HSE06 gives Y on Hf's site next to Zr on Hf's site in HfO2 (Pca21) (charge +1, spin 1, about C1 symmetry, nucleus: O with 2 Hf at 2.10 to 2.14 Å, 1 O at 2.31 Å and 1 Y at 2.37 Å, 4.39 Å from the atom with the most spin) (remark: the electron may be partly the host's own) an a_iso(¹⁷O) of -27.0 MHz, an anisotropic ¹⁷O hyperfine coupling constant b (A∥ = a + 2b) of -46.0 MHz, a ¹⁷O NQCC of -9.78 MHz, an asymmetry of the EFG tensor of 0.13, a net spin within the atom's Voronoi cell of 0.586 electrons and a net s-electron spin within the atom's projector augmented-wave sphere of 0.011 electrons. DD-PBE0 on HSE06 geometries gives Rh on Al's site in alpha-Al2O3 (R-3c) (charge -3, spin 1/2, about C1 symmetry, nucleus: O with 3 Al at 1.79 to 1.86 Å and 1 Rh at 2.12 Å, 2.12 Å from the atom with the most spin) (remark: this charge is never the stable one) an a_iso(¹⁷O) of -41.6 MHz, an anisotropic ¹⁷O hyperfine coupling constant b (A∥ = a + 2b) of -9.22 MHz, a ¹⁷O NQCC of -1.42 MHz and a net spin within the atom's Voronoi cell of 0.050 electrons.